Simulation summary

[DFT-r2SCAN] tetragonal Sc2CuAl (space group P4/mmm, No. 123): n(Sc 3d) per atom summed over filled states = 1.9, centroid of the occupied Sc 3d PDOS (EF = 0) = -1.85 eV, n(Cu 3d) per atom summed over filled states = 9.7, centroid of the occupied Cu 3d PDOS (EF = 0) = -3.38 eV, n(Al 3p) per atom summed over filled states = 2.6, centroid of the occupied Al 3p PDOS (EF = 0) = -2.39 eV
[DFT-r2SCAN] tetragonal MgWPd6 (space group P4/mmm, No. 123): Pd–Pd nearest-neighbor distance = 2.69 Å, dNN(W–Pd) = 2.72 Å, dNN(Mg–Pd) = 2.76 Å
[DFT-HSE06] TlV3S5 (space group C2/m): theoretical VBM–CBM gap = 1.10 eV
[r2SCAN+rVV10] hexagonal ordered Ba0.5Sr0.5Cu (space group P-6m2, No. 187): elastic tensor component C11 = 48.7 GPa, elastic tensor component C12 = 18.8 GPa, elastic tensor component C13 = 10.5 GPa, elastic tensor component C33 = 30.6 GPa, elastic tensor component C44 = 4.8 GPa